Simulation summary

Task: estimate the PBEsol result for AlGaHf (#129).
Answer: DOS near E<sub>F</sub> (about ±0.4 eV) 0.395 states/eV per atom

Q: What does HSE06 give for Mo-site Ta in Mo<sub>2</sub>NaRb<sub>3</sub>O<sub>8</sub> (#164) (site fraction 1/6) (remark: doubtful: it includes the strain energy of another functional's geometry)?
A: The substitutional energy is 0.9 eV.